Formula; Space group; Case; Functional; Remark; Electron-phonon coupling constant λ; Electron–phonon transport coupling parameter λ_tr for current along a; Electron–phonon transport coupling parameter λ_tr for current along b; Transport electron-phonon coupling constant λ_tr along c; Logarithmic average phonon frequency ω_log [meV]
orthorhombic Nb₅B₆; Cmmm; with lattice parameters ordered a < b; PBEsol; not checked against measurements; 0.301; 0.297; 0.310; 0.310; 36.4